Within DFT-PBEsol, HfAgAu7 (space group Fmm2) (remark: doubtful: the cell and its end members may not have kept one structure) is found to have a mixing enthalpy with respect to I4/mmm HfAu₈ and I4/mmm HfAg₈ of -14.68 meV atom⁻¹.